First-principles data

alpha-aluminium oxide, interstitial Ru atom (Ru(i)), charge +1, spin 1/2, about Ci symmetry, nucleus: Al with 6 O at 1.82 to 1.99 Å, 3.73 Å from the atom with the most spin, mean of 2 alike; r²SCAN on HSE06 geometries (remark: the isotropic part lacks core polarization); isotropic component of the aluminum-27 hyperfine interaction 10.9 MHz; ²⁷Al dipolar hyperfine coupling b (A∥ = a_iso + 2b) 1.09 MHz
wurtzite AlN [P63mc], W on Al's site, charge +2, spin 1/2, about Cs symmetry, nucleus: Al with 4 N at 1.85 to 1.94 Å, 3.21 Å from the atom with the most spin, mean of 2 alike; DD-PBE0 on HSE06 geometries (remark: the isotropic part lacks core polarization); isotropic component of the aluminum-27 hyperfine interaction 23.5 MHz; ²⁷Al dipolar hyperfine coupling b (A∥ = a_iso + 2b) 2.20 MHz